Relaxed structures from a DFT study of Cd on In's site next to a vacancy of P in InP (F-43m)

They can include metastable forms and reference structures, such as a clean host or a free molecule. Learned potentials proposed many of the starting structures, and made any amorphous part.

A periodic cell (CdIn127P127, charge +2), relaxed in r2SCAN:
255
Lattice="-11.8135 11.8135 11.8135 11.8135 -11.8135 11.8135 11.8135 11.8135 -11.8135" pbc="T T T"
In 11.813 11.81 -11.811
In 8.867 11.812 -8.86
P 7.386 7.381 -7.381
P 13.295 7.386 -7.383
P 10.34 10.337 -7.384
P 7.389 13.284 -7.381
In 8.858 8.868 -5.915
In 5.915 11.81 -5.907
P 13.292 4.432 -4.432
P 4.43 7.381 -4.429
P 10.35 7.395 -4.442
P 7.385 10.335 -4.428
P 4.444 13.275 -4.413
P 7.38 16.234 -4.438
In 17.733 2.957 -2.956
In 8.846 5.949 -2.997
In 14.771 5.911 -2.959
In 5.9 8.866 -2.958
In 11.817 8.873 -2.956
In 8.859 11.819 -2.956
In 2.956 11.81 -2.934
In 5.913 14.769 -2.944
In 2.955 17.722 -2.948
P 13.311 1.508 -1.5
P 4.424 4.428 -1.477
P 16.245 4.433 -1.481
P 10.368 4.452 -1.5
P 1.477 7.38 -1.471
P 7.381 7.385 -1.476
P 13.293 7.386 -1.481
P 4.435 10.335 -1.468
P 10.338 10.343 -1.481
P 1.477 13.288 -1.47
P 7.385 13.288 -1.474
P 4.425 16.238 -1.478
In 8.514 3.271 -0.319
In 14.824 2.94 0.011
In 2.934 2.955 -0.004
In 5.858 5.95 -0.008
In 11.799 5.965 0.011
In 2.942 8.869 -0.002
In 8.847 8.887 -0.012
In 5.905 11.82 0.003
In 2.951 14.766 0.005
In 8.857 14.766 0.003
In -0.001 17.718 0.005
In 5.899 17.711 0
In 2.944 20.666 0
P 13.309 4.45 1.442
P 13.32 -1.522 1.523
P 19.202 -1.48 1.481
P -1.476 1.473 1.477
P 4.404 1.475 1.476
P 16.281 1.474 1.477
P 1.47 4.43 1.477
P 7.339 4.46 1.523
P 4.411 7.399 1.493
P 10.334 7.421 1.477
P 1.472 10.34 1.478
P 7.379 10.342 1.481
P 4.429 13.292 1.478
P 1.473 16.24 1.478
P 7.379 16.241 1.476
P -1.475 19.196 1.478
P 4.416 19.183 1.47
P 1.474 22.146 1.476
In 14.821 0.008 2.943
In 8.868 5.961 2.943
In -0.004 8.859 2.947
In 2.955 11.813 2.947
In -0.004 14.763 2.947
In 17.729 -2.954 2.957
In 2.943 -0.014 2.965
In 0 2.948 2.953
In 5.851 2.929 2.981
In 17.747 2.964 2.964
In -2.948 5.908 2.953
In 2.933 5.909 2.957
In 14.806 5.946 2.965
In 5.906 8.869 2.957
In 11.824 8.888 2.964
In 8.858 11.82 2.953
In 5.903 14.767 2.954
In 2.946 17.714 2.954
In 0 20.671 2.954
Cd 8.573 -0.287 3.243
In 12.127 3.268 3.295
P 7.385 -4.415 4.427
P 4.444 -1.475 4.426
P 10.387 -1.495 4.447
P 16.244 -1.484 4.436
P 1.475 1.475 4.433
P 7.365 1.527 4.447
P -1.479 4.424 4.425
P 4.41 4.444 4.436
P 16.244 4.427 4.43
P 1.467 7.389 4.432
P 7.376 7.384 4.436
P 13.286 7.384 4.43
P -1.483 10.333 4.424
P 4.427 10.339 4.432
P 10.331 10.343 4.432
P 1.479 13.292 4.424
P 7.383 13.294 4.429
P -1.476 16.246 4.424
P 4.432 16.249 4.43
P 13.318 1.427 4.472
P 10.286 4.458 4.472
In 5.911 -5.898 5.901
In 8.885 -2.965 5.917
In 14.761 -2.96 5.913
In 2.962 -2.949 5.901
In 0 -0.001 5.908
In 5.896 0.025 5.917
In -2.948 2.949 5.906
In 2.945 2.951 5.913
In -5.903 5.909 5.911
In 0.001 5.895 5.897
In 5.9 5.902 5.912
In -2.958 8.858 5.897
In 2.957 8.853 5.9
In 8.856 8.869 5.907
In 0.011 11.8 5.879
In 5.915 11.812 5.898
In -2.967 14.778 5.879
In 2.954 14.77 5.894
In 0.003 17.721 5.894
In 11.789 -0.031 5.962
In 8.829 2.929 5.962
In 14.807 2.959 5.952
In 11.819 5.947 5.952
P -1.479 13.288 7.344
P 7.383 -7.378 7.38
P 4.431 -4.429 7.382
P 10.343 -4.443 7.397
P 1.482 -1.477 7.38
P 7.386 -1.475 7.368
P 13.304 -1.484 7.403
P -1.475 1.475 7.383
P 4.417 1.483 7.396
P 10.335 1.475 7.407
P 1.471 4.43 7.386
P 7.376 4.445 7.403
P 13.287 4.427 7.387
P -1.494 7.364 7.367
P 4.428 7.384 7.385
P 10.321 7.397 7.4
P 16.24 7.38 7.381
P -4.438 10.329 7.382
P 1.474 10.334 7.38
P 7.381 10.339 7.385
P 13.28 10.334 7.376
P 4.442 13.303 7.371
P -4.433 16.242 7.38
In 0.006 8.811 8.815
In -2.944 11.823 8.805
In 2.995 11.8 8.817
In -5.956 14.774 8.815
In -0.014 14.753 8.802
In 11.808 -8.861 8.86
In 8.859 -5.913 8.866
In 14.758 -5.904 8.856
In 11.812 -2.96 8.869
In 5.911 -2.949 8.851
In 2.947 -0.001 8.866
In 8.847 -0.014 8.87
In -0.001 2.948 8.86
In 5.9 2.952 8.869
In 11.814 2.954 8.879
In -2.959 5.887 8.856
In 2.956 5.898 8.856
In 8.856 5.909 8.879
In -5.914 8.853 8.864
In 5.912 8.854 8.855
In 11.816 8.867 8.869
In 8.866 11.813 8.857
P 10.336 -7.387 10.339
P 7.382 -4.428 10.331
P 4.432 -1.478 10.331
P 10.335 -1.481 10.338
P 1.473 1.476 10.339
P 7.379 1.475 10.338
P -1.479 4.423 10.334
P 4.426 4.431 10.342
P 10.335 4.43 10.344
P -4.438 7.363 10.322
P 1.474 7.378 10.337
P 7.381 7.389 10.346
P 13.284 7.378 10.335
P -7.404 10.33 10.322
P -1.525 10.292 10.305
P 4.431 10.334 10.338
P 10.335 10.338 10.339
P -4.474 13.242 10.305
P 7.389 13.292 10.333
In 0.317 11.466 11.494
In 8.866 -8.864 11.815
In 5.918 -5.905 11.81
In 11.808 -5.908 11.813
In 8.858 -2.956 11.813
In 2.955 -2.941 11.81
In -0.004 0.007 11.815
In 5.904 -0.001 11.813
In 11.808 -0.002 11.814
In 2.952 2.948 11.813
In 8.858 2.948 11.814
In 0.001 5.887 11.81
In 5.915 5.896 11.812
In -2.984 8.805 11.837
In 2.996 8.811 11.805
In 8.866 8.859 11.817
In -5.961 11.784 11.836
In 5.933 11.801 11.801
P -4.446 10.321 13.239
P 7.389 -7.381 13.287
P 4.44 -4.42 13.277
P 10.335 -4.431 13.288
P 1.479 -1.47 13.287
P 7.382 -1.478 13.286
P -1.48 1.478 13.291
P 4.429 1.475 13.288
P 10.333 1.474 13.289
P 1.477 4.423 13.291
P 7.386 4.425 13.292
P -1.478 7.358 13.29
P 4.445 7.365 13.306
In -5.917 8.85 14.74
In 5.913 -2.947 14.769
In 2.955 0.006 14.766
In 8.858 -0.002 14.76
In 5.905 2.949 14.76
In -0.006 2.953 14.767
In -2.968 5.896 14.779
In 2.955 5.887 14.77
In 8.859 5.909 14.761
In -0.025 8.804 14.795
P 7.38 -4.434 16.24
P 4.426 -1.48 16.24
P 1.471 1.475 16.239
P 7.379 1.471 16.237
P -1.478 4.428 16.246
P 4.435 4.42 16.245
P 1.49 7.364 16.249
In 2.956 -2.949 17.725
In -0.005 0.006 17.72
In 5.905 -0.005 17.71
In -2.955 2.954 17.722
In 2.941 2.955 17.71
In -0.002 5.898 17.726
In 5.9 5.911 17.714
P -1.479 1.478 19.196
P 4.41 1.459 19.18
P 1.477 4.424 19.2
In 2.933 -0.005 20.67
P 1.469 1.474 22.148

A periodic cell (CdIn127P127, charge +2), relaxed in HSE06:
255
Lattice="-11.8044 11.8044 11.8044 11.8044 -11.8044 11.8044 11.8044 11.8044 -11.8044" pbc="T T T"
In 11.813 8.853 -8.85
In 8.907 11.815 -8.864
P 13.282 7.376 -7.376
P 10.329 10.323 -7.372
P 7.41 13.234 -7.332
In 5.901 5.894 -5.896
In 11.798 5.907 -5.909
In 8.848 8.848 -5.897
In 5.878 11.776 -5.848
P 4.433 7.363 -4.412
P 10.329 7.376 -4.425
P 7.392 10.323 -4.408
P 4.426 13.28 -4.402
In 5.897 2.951 -2.951
In 8.845 5.906 -2.955
In 14.743 5.948 -2.997
In 11.798 8.86 -2.956
In 2.95 5.895 -2.944
In 5.901 8.847 -2.943
In 8.856 11.801 -2.932
In 5.905 14.758 -2.933
In 2.947 17.709 -2.932
P 1.481 1.478 -1.479
P 19.206 1.507 -1.5
P 4.426 4.423 -1.472
P 10.324 4.426 -1.475
P 16.262 4.451 -1.501
P 7.378 7.375 -1.47
P 13.277 7.38 -1.475
P 4.426 10.326 -1.474
P 10.335 10.327 -1.467
P 1.472 13.28 -1.474
P 7.379 13.279 -1.469
P 4.425 16.232 -1.469
P 1.473 19.188 -1.467
In 14.398 3.282 -0.331
In 5.902 -0.001 0.005
In 2.957 2.948 0.003
In 8.834 2.954 -0.003
In 0.012 5.904 -0.004
In 5.897 5.901 0
In 11.753 5.949 -0.008
In 2.95 8.851 -0.001
In 8.841 8.863 -0.002
In 5.897 11.804 0
In 2.95 14.751 0
In 0.01 17.695 -0.002
P 1.481 -1.478 1.48
P 19.215 -1.521 1.521
P -1.437 1.474 1.477
P 4.428 1.474 1.477
P 10.304 1.475 1.475
P 1.481 4.43 1.473
P 7.371 4.428 1.476
P 13.234 4.459 1.521
P -1.462 7.392 1.462
P 4.425 7.378 1.473
P 10.309 7.395 1.491
P 1.476 10.33 1.471
P 7.373 10.333 1.477
P 4.425 13.278 1.474
P 1.479 16.226 1.477
P 7.374 16.228 1.476
P -1.458 19.162 1.491
In 14.766 5.956 2.94
In 5.898 8.853 2.945
In 2.951 11.804 2.944
In 8.855 11.805 2.945
In -0.001 14.752 2.945
In 5.899 14.753 2.944
In 2.951 17.709 2.945
In 5.903 -2.953 2.952
In 2.958 0 2.951
In 8.843 -0.013 2.964
In 5.902 2.947 2.952
In 11.749 2.927 2.979
In 0.027 2.963 2.963
In -2.906 5.947 2.963
In 2.957 5.905 2.951
In 8.834 5.905 2.954
In 0.009 8.863 2.953
In 11.804 8.862 2.954
In -2.949 11.81 2.951
In -2.949 17.688 2.954
Cd 14.463 -0.292 3.243
In 18.037 3.282 3.308
P 7.383 -4.424 4.427
P 13.282 -4.412 4.424
P 4.43 -1.474 4.425
P 10.343 -1.473 4.424
P 16.282 -1.496 4.447
P 1.481 1.471 4.429
P 7.376 1.475 4.43
P 13.259 1.527 4.447
P -1.474 4.426 4.428
P 4.424 4.422 4.422
P 10.309 4.441 4.432
P -4.428 7.38 4.428
P 1.473 7.376 4.424
P 7.368 7.384 4.428
P 13.274 7.378 4.432
P -1.478 10.327 4.423
P 4.422 10.326 4.421
P 10.327 10.332 4.428
P 1.472 13.275 4.421
P 7.381 13.282 4.42
P -1.47 16.222 4.428
P 4.429 16.235 4.42
P -4.413 19.163 4.432
P 16.185 4.459 4.472
In 11.808 -5.893 5.897
In 14.781 -2.964 5.915
In 2.949 -2.942 5.893
In 8.861 -2.946 5.898
In 0.009 -0.003 5.902
In 5.903 -0.001 5.904
In 11.791 0.026 5.915
In 2.957 2.948 5.903
In 8.845 2.951 5.908
In 0.006 5.907 5.908
In 5.904 5.89 5.892
In 11.798 5.897 5.908
In 8.858 8.847 5.895
In -2.947 8.86 5.908
In 2.947 8.853 5.893
In 0 11.801 5.893
In 5.914 11.792 5.874
In -2.963 14.758 5.892
In 2.938 14.768 5.874
In 14.727 2.927 5.957
In -2.905 2.958 5.953
In -5.895 5.949 5.953
P 4.425 13.279 7.339
P 7.38 -7.375 7.376
P 13.279 -7.372 7.375
P 4.44 -4.413 7.364
P 10.329 -4.426 7.377
P 1.478 -1.477 7.379
P 7.383 -1.476 7.375
P 13.282 -1.473 7.363
P -1.458 1.46 7.397
P 4.428 1.474 7.377
P 10.314 1.483 7.392
P -4.428 4.426 7.382
P 1.473 4.418 7.372
P 7.372 4.428 7.381
P 13.274 4.441 7.397
P -7.394 7.395 7.397
P -1.477 7.376 7.377
P 4.41 7.358 7.36
P 10.327 7.378 7.379
P -4.436 10.327 7.371
P 1.469 10.323 7.377
P 7.376 10.327 7.375
P -7.38 13.282 7.377
P -1.496 13.264 7.36
P -4.426 16.226 7.38
P 1.473 16.23 7.375
In 8.857 -5.898 8.849
In 11.809 -2.946 8.844
In 8.857 5.894 8.849
In 5.909 8.803 8.806
In 11.811 8.847 8.848
In 2.962 11.815 8.799
In 8.898 11.792 8.808
In 5.888 14.742 8.796
In -0.051 14.763 8.806
In 11.817 -8.849 8.851
In 5.906 -2.939 8.851
In 2.951 0.006 8.851
In 8.846 -0.001 8.86
In 14.742 -0.013 8.864
In 5.901 2.946 8.854
In 0.01 2.953 8.865
In 11.798 2.951 8.862
In -2.948 5.906 8.861
In 2.947 5.883 8.85
In -0.006 8.848 8.858
In -5.9 8.863 8.865
In -8.848 11.805 8.851
In -2.971 11.801 8.85
P 10.33 -7.375 10.326
P 7.38 -4.425 10.326
P 13.279 -4.424 10.323
P 4.428 -1.469 10.325
P 10.331 -1.476 10.323
P 1.479 1.474 10.333
P 7.374 1.475 10.332
P -1.479 4.421 10.328
P 4.425 4.42 10.327
P 10.325 4.428 10.334
P -4.432 7.375 10.328
P 1.47 7.359 10.314
P 7.377 7.373 10.329
P -7.38 10.333 10.333
P -1.495 10.323 10.314
P 4.38 10.283 10.296
P 10.331 10.327 10.33
P 1.43 13.234 10.295
P -4.434 13.279 10.327
In 6.233 11.447 11.473
In 8.91 -8.867 11.818
In 5.888 -5.845 11.818
In 2.938 -2.924 11.792
In 8.854 -2.939 11.8
In -0.001 0.006 11.808
In 5.899 0.007 11.807
In 11.802 -0.001 11.803
In 8.852 2.946 11.804
In -2.952 2.951 11.809
In 2.95 2.951 11.809
In -5.903 5.901 11.809
In -0.006 5.894 11.805
In 5.904 5.884 11.802
In -2.96 8.847 11.805
In 2.922 8.799 11.828
In 8.9 8.802 11.797
In -8.847 8.853 11.808
In -11.777 11.792 11.792
In -0.055 11.776 11.828
P 7.402 -7.353 13.249
P 1.454 10.308 13.228
P 4.425 -4.388 13.281
P 1.472 -1.47 13.284
P 7.381 -1.469 13.277
P -1.476 1.478 13.281
P 4.425 1.477 13.281
P 10.329 1.474 13.278
P 1.472 4.425 13.28
P 7.378 4.42 13.281
P -7.376 7.378 13.281
P -1.49 7.363 13.273
P 4.426 7.353 13.28
P -4.429 10.326 13.28
In -0.014 8.84 14.73
In 5.914 -2.924 14.768
In 2.951 0.007 14.755
In -0.003 2.952 14.756
In 5.897 2.951 14.756
In -2.958 5.896 14.756
In 2.938 5.892 14.768
In 5.878 8.799 14.784
P 4.422 -1.47 16.234
P 1.476 1.48 16.23
P 7.372 1.474 16.227
P -1.473 4.432 16.231
P 4.426 4.425 16.234
In 2.947 -2.942 17.706
In 0.009 -0.002 17.697
In 5.898 0.006 17.707
In -2.95 2.955 17.694
In 2.95 2.952 17.709
In -5.899 5.904 17.694
P 1.473 -1.473 19.184
P -1.462 1.489 19.168

A periodic cell (CdIn127P127), relaxed in r2SCAN:
255
Lattice="-11.8135 11.8135 11.8135 11.8135 -11.8135 11.8135 11.8135 11.8135 -11.8135" pbc="T T T"
In 8.862 11.81 -8.857
P 13.291 7.386 -7.385
P 10.337 10.331 -7.379
P 7.383 13.289 -7.385
In 5.91 5.902 -5.901
In 11.813 5.91 -5.912
In 8.859 8.854 -5.901
P 7.391 4.422 -4.423
P 13.298 4.438 -4.44
P 4.434 7.381 -4.428
P 10.335 7.372 -4.419
P 7.38 10.336 -4.431
P 7.38 16.241 -4.438
In 14.774 5.914 -2.96
In 11.813 8.866 -2.957
In 2.958 11.813 -2.954
In 8.857 11.815 -2.955
In 5.886 14.764 -2.977
In 5.955 2.949 -2.905
In 2.963 5.901 -2.948
In 8.858 5.891 -2.937
In 5.91 8.855 -2.95
P 13.274 1.5 -1.457
P 19.199 1.475 -1.477
P 4.44 4.42 -1.466
P 10.36 4.416 -1.459
P 16.255 4.439 -1.486
P 1.483 7.381 -1.477
P 7.39 7.377 -1.469
P 13.299 7.395 -1.486
P 4.436 10.335 -1.476
P 10.335 10.339 -1.477
P 1.478 13.289 -1.479
P 7.371 13.295 -1.49
P 4.425 16.242 -1.486
P 7.457 1.48 -1.397
In 17.72 0.006 0.005
In 2.951 2.947 0.006
In 14.781 2.972 -0.01
In 0 5.908 -0.001
In 5.949 5.865 0.003
In 11.832 5.921 -0.01
In 2.971 8.844 0.001
In 8.866 8.86 0.005
In 0.004 11.809 -0.003
In 5.909 11.815 -0.001
In 2.953 14.767 -0.003
In 8.853 14.767 -0.006
In 11.724 0.191 0.115
In 9.047 2.868 0.108
P 19.197 -1.476 1.477
P 13.224 -1.414 1.48
P -1.474 1.473 1.479
P 4.429 1.476 1.477
P 16.236 1.477 1.475
P 1.475 4.433 1.477
P 7.446 4.364 1.48
P 13.263 4.403 1.46
P -1.477 7.385 1.476
P 4.457 7.357 1.473
P 10.337 7.376 1.475
P 16.229 7.369 1.479
P 1.486 10.328 1.472
P 7.384 10.337 1.477
P 4.43 13.29 1.475
P 1.473 16.24 1.475
P -1.477 19.197 1.475
P 4.42 19.188 1.47
In 11.662 2.8 2.696
In 17.72 2.949 2.947
In 11.809 8.86 2.947
In -0.004 14.763 2.95
In 11.81 -2.958 2.962
In 17.715 -2.951 2.953
In 2.956 -0.002 2.954
In 14.752 0.004 2.959
In 5.902 2.949 2.962
In 0 2.958 2.958
In -2.952 5.909 2.956
In 2.949 5.912 2.955
In 8.864 5.892 2.959
In 14.743 5.883 2.951
In -0.001 8.864 2.951
In 5.909 8.855 2.953
In 2.954 11.811 2.951
In 8.856 11.816 2.956
In 5.906 14.768 2.951
In 2.949 17.716 2.952
In 0.001 20.673 2.951
Cd 8.659 -0.201 3.155
P 13.202 1.486 4.343
P 10.346 4.341 4.342
P 7.386 -4.42 4.426
P 19.193 -4.431 4.431
P 4.44 -1.474 4.426
P 10.374 -1.49 4.442
P 16.236 -1.474 4.427
P 1.478 1.479 4.43
P 7.37 1.514 4.442
P -1.473 4.442 4.44
P 4.425 4.44 4.427
P 16.235 4.421 4.42
P -4.432 7.384 4.434
P 1.473 7.391 4.433
P 7.387 7.376 4.427
P 13.281 7.375 4.42
P -1.479 10.338 4.43
P 4.429 10.333 4.431
P 10.335 10.337 4.428
P -4.429 13.288 4.43
P 1.476 13.289 4.428
P 7.377 13.291 4.435
P -1.478 16.243 4.428
P 4.432 16.245 4.429
In 14.711 2.946 5.848
In 11.806 5.85 5.848
In 5.913 -5.899 5.9
In 11.82 -5.907 5.906
In 8.883 -2.953 5.905
In 14.767 -2.955 5.908
In 2.961 -2.947 5.9
In 0.001 0.002 5.905
In 5.906 0.023 5.905
In 11.814 -0.004 5.9
In 17.714 0.001 5.904
In -2.953 2.953 5.903
In 2.953 2.96 5.906
In 8.856 2.954 5.9
In -0.003 5.928 5.925
In 5.905 5.907 5.908
In 17.712 5.901 5.901
In -2.954 8.863 5.913
In 2.948 8.864 5.913
In 8.861 8.854 5.904
In 14.761 8.852 5.901
In -5.904 11.813 5.913
In -0.005 11.818 5.906
In 5.9 11.812 5.913
In -2.949 14.762 5.906
In 2.957 14.766 5.902
P 16.209 1.482 7.347
P 10.342 7.349 7.347
P 13.298 -7.386 7.387
P 4.435 -4.425 7.377
P 10.342 -4.439 7.391
P 1.478 -1.476 7.379
P 7.386 -1.474 7.371
P 13.298 -1.471 7.384
P -1.477 1.477 7.382
P 4.421 1.483 7.391
P 10.336 1.476 7.377
P 1.474 4.438 7.387
P 7.388 4.438 7.384
P 13.278 4.418 7.368
P -1.474 7.415 7.415
P 4.427 7.387 7.386
P 16.24 7.38 7.378
P -4.425 10.342 7.395
P 1.468 10.345 7.391
P 7.383 10.333 7.383
P 13.287 10.333 7.375
P -7.353 13.293 7.414
P -1.476 13.291 7.39
P 4.418 13.289 7.395
In 14.759 5.899 8.846
In 11.81 8.839 8.836
In 0.012 14.778 8.846
In 11.814 -8.861 8.859
In 8.86 -5.911 8.863
In 11.82 -2.952 8.857
In 5.913 -2.947 8.851
In 2.949 0 8.863
In 8.859 0 8.852
In 11.806 2.946 8.857
In -0.001 2.954 8.859
In 5.908 2.96 8.857
In -2.956 5.904 8.854
In 2.947 5.917 8.865
In 8.859 5.911 8.86
In -5.91 8.858 8.86
In -0.005 8.909 8.91
In 5.901 8.864 8.864
In -2.951 11.815 8.878
In 2.936 11.812 8.878
In 8.862 11.81 8.858
In 5.912 14.766 8.856
P 10.337 -7.386 10.339
P 7.384 -4.426 10.334
P 4.433 -1.476 10.334
P 10.338 -1.476 10.333
P 1.473 1.477 10.339
P 7.383 1.479 10.333
P -1.479 4.429 10.334
P 4.427 4.437 10.337
P 10.336 4.431 10.335
P -4.426 7.38 10.327
P 1.466 7.394 10.347
P 7.382 7.389 10.338
P 13.288 7.379 10.327
P -7.387 10.341 10.327
P 4.424 10.344 10.344
P 10.341 10.324 10.323
P -1.472 10.412 10.418
In 8.862 -8.863 11.816
In 5.912 -5.902 11.814
In 8.862 -2.952 11.81
In 2.958 -2.948 11.814
In -0.003 0.002 11.817
In 5.908 0.002 11.81
In 2.954 2.954 11.812
In 8.855 2.958 11.811
In -5.908 5.907 11.806
In -0.007 5.904 11.819
In 5.891 5.925 11.814
In 11.813 5.906 11.811
In -8.86 8.859 11.805
In -2.961 8.859 11.817
In 2.911 8.903 11.817
In 8.861 8.863 11.812
In -5.909 11.806 11.817
In 11.813 11.807 11.807
P 7.386 -7.383 13.291
P 1.477 -1.475 13.291
P 7.377 -1.483 13.289
P -1.481 1.48 13.292
P 4.431 1.476 13.289
P 10.333 1.473 13.286
P -4.432 4.431 13.287
P 1.479 4.429 13.29
P 7.374 4.44 13.286
P -1.478 7.383 13.29
P 4.403 7.411 13.287
P -10.336 10.335 13.287
P -4.443 10.324 13.253
In -5.907 8.86 14.743
In 5.899 -2.961 14.767
In 2.955 0.001 14.769
In 8.856 -0.004 14.764
In 0.005 2.953 14.771
In 5.91 2.952 14.765
In -2.956 5.91 14.768
In 2.959 5.903 14.768
In 8.857 5.908 14.764
P 4.43 -1.478 16.248
P -1.475 4.431 16.243
P 4.437 4.426 16.246
P 1.487 7.378 16.24
P 1.488 1.48 16.254
In -0.001 0.001 17.716
In -2.952 2.955 17.719
In 2.974 2.951 17.738
P -1.477 1.476 19.195
P -4.429 4.432 19.193
In 2.95 -0.002 20.668
P 1.476 1.475 22.148
